First-principles data

* alpha-As2Se3, K-on-As substitution, 4e Wyckoff site, 3 Se neighbours, mean distance 2.42 Å: r2SCAN+rVV10 distance from the K atom to its nearest neighbour, Se (charge 0) 3.12 Å, displacement of the K atom from the lattice site (charge 0) 1.09 Å, distance from the K atom to its nearest neighbour, Se (charge -2) 3.09 Å, displacement of the K atom from the lattice site (charge -2) 0.87 Å